First-principles data

clean α-Al2O3(0001) surface, etch step *AlF + HF(g) → *AlF-F + H (on 1 O) (HF splitting its H-F bond; once the site has reacted with 1 HF), A = 1.37 nm² per surface cell / r²SCAN+rVV10 / d(Al–F) of the new bond in the product 1.73 Å